Calculated properties

gaseous ReF4⁻, triplet, anion of: rhenium tetrafluoride
functional: ωB97X-D3(BJ)
remark: a ground state's spin is unsure
distance from the rhenium centre to a ligand fluorine atom: 1.897 Å
smallest fluorine–rhenium–fluorine angle: 90 °
largest ∠F–Re–F: 180 °

F in place of one Cu atom 5.4 Å below the Cu(100) surface
functional: rev-vdW-DF2
height of F relative to the top atomic plane of the clean surface: -5.63 Å
off-site relaxation distance of fluorine: 0.28 Å
F–Cu nearest-neighbour distance: 2.35 Å
Bader charge on F: -0.73 e
maximum host-atom displacement: 0.04 Å

elemental silicon, Ga on a lattice site neighboring a F interstitial defect (Ga(Si)–F(i)), charge 0, C1 symmetry
functional: HSE06 at r2SCAN's lattice
F-Si bond distance at the defect in the 64-site cell with one k-point: 1.653 Å

beta-trisilicon tetranitride, Cr substitutional on Si (Cr(Si)), charge +1, spin 1/2, about Cs symmetry
functional: r2SCAN on HSE06 geometries
total chromium spin population: 1.11 electrons
total nitrogen spin population: -0.16 electrons
total silicon spin population: 0.05 electrons

amorphous In-Ga-Zn oxide (In:Ga:Zn = 1:1:2), Zn atom (bonded to 5 O; 2.60 Å from the defect) at interstitial H (charge +1; as a hydroxyl; nearest metals Zn at 2.5 Å, Zn at 2.6 Å, Zn at 2.6 Å, Zn at 2.9 Å and Zn at 3.0 Å)
functional: LAK on r2SCAN geometries
remark: such values missed their lab check; a learned potential made the glass; includes a lasting rearrangement of the glass
zinc-67 quadrupolar coupling C_Q: -27.8 MHz

gaseous NbF3Cl2, name: dichlorotrifluoroniobium
functional: ωB97M-V//ωB97X-D3(BJ)
positive-ion energy change on relaxing from the neutral's geometry: -1.74 eV
ΔE_relax (anion, neutral geometry → anion geometry): -0.86 eV

SrGe2 (P-3m1), r2SCAN structure
functional: r2SCAN + SOC + Boltzmann transport with a constant relaxation time
remark: the same calculation in r2SCAN missed its lab check on Hall coefficients for a constant mean free path; the mean Hall coefficient's sign depends on the scattering that is assumed; so anisotropic that a polycrystal's value can lie far from the mean
ordinary Hall coefficient R0 at 295 K in a weak field parallel to a (negative for electron-like carriers): 94.0 ×10⁻¹⁰ m³/C
ordinary part of the weak-field Hall coefficient at 295 K for H//c (RH < 0 if electron-like): 46.7 ×10⁻¹⁰ m³/C
directionally averaged low-field Hall coefficient R0 at T = 295 K: 78.2 ×10⁻¹⁰ m³/C

amorphous Al2O3 on bixbyite In2O3(001), In atom (bonded to 6 O at 2.12 to 2.24 Å; 5.9 Å into the bixbyite In2O3 from the interface) in a stack
functional: PBEsol ΔSCF on HSE06 geometries
remark: atoms' shifts narrowly missed their lab check; one small model of the interface
core-level In 3d binding-energy shift (relative to the mean line inside the bixbyite In2O3): 0.04 eV
initial-state part of the In 3d shift (relative to the mean line inside the bixbyite In2O3): 0.04 eV
final-state (screening) part of the In 3d shift (relative to the mean line inside the bixbyite In2O3): 0.00 eV

indium gallium zinc oxide (P2/m), Zn vacancy (V(Zn)), with its cations ordered, net spin 1 μB at charge +1 and 0 μB at charge 0
functional: DD-r2SCAN + one-dimensional multiphonon theory with HSE06 coupling
remark: one charge is never the lowest (negative U); other routes probably dominate; such values missed their lab check badly, and real capture can be far faster
direct NMP electron capture cross section, 300 K, charge state +1: 9.6e-16 cm²

ligand redistribution TaF5(g) + Al(CH3)2Cl(g) → TaClF4(g) + Al(CH3)2F(g)
functional: ωB97M-V//ωB97X-D3(BJ)
remark: not checked against measurements
ΔH_rxn at 298 K: 9.1 kJ/mol
Gibbs free energy of the products relative to the reactants at 100 °C and 1 bar: 5.3 kJ/mol
Gibbs free energy of the products relative to the reactants at 200 °C and 1 bar: 4.3 kJ/mol
Gibbs free energy of the products relative to the reactants at 300 °C and 1 bar: 3.4 kJ/mol
Gibbs free energy of the products relative to the reactants at 400 °C and 1 bar: 2.4 kJ/mol

bixbyite indium sesquioxide, O self-interstitial (O(i)), charge 0, atom: O with 1 O at 1.50 Å and 2 In at 2.09 to 2.16 Å, part of the defect
functional: r2SCAN meta-GGA
QTAIM atomic charge of O in the ground state: -0.69 e
Bader charge difference Δq of O (defective minus pristine crystal): 0.60 e

diffusion of the Al vacancy along the Σ11 (113)[1-10] symmetric tilt grain boundary in L12 Al3Sc
functional: RPBE
remark: not checked against measurements
defect formation energy at the boundary minus that of the same defect in bulk Al3Sc: 0.05 eV